crystal & functional & enthalpy of formation [eV atom⁻¹] \\
\hline
CsCl-type TmCd & rev-vdW-DF2 & -0.33 \\